{"formula": "hexagonal 2H-WS2 (P63/mmc) with S sites 2.08% occupied by Sb (7.7×10²⁰ dopants/cm³)", "case": "bulk layered structure, periodically repeated neutral impurities, r2SCAN+rVV10 lattice of the pure host, spin-orbit coupling not included", "xc": "HSE06 on r2SCAN+rVV10 geometries", "remark": "not checked against measurements", "E_VBM − E_F of the pure host at equal hole concentration with a homogeneous compensating background charge [eV]": 0.469}
{"formula": "β-Si3N4", "case": "Hf_Si–V_N complex, N site, CN = 3 (Si), d_avg = 1.73 Å, M = 0 μB (q = +3), 1 μB (q = +2), metastable at q = +2", "xc": "DFT-r2SCAN", "remark": "one charge is never the lowest (negative U); one charge would lose its carrier to a band; such energies were too low in their lab check", "vertical emission energy for recombination of a conduction band electron with the defect in charge state +3 [eV]": 3.40, "E_opt (vertical), hole photoionization to the valence band from charge +3 [eV]": 1.59}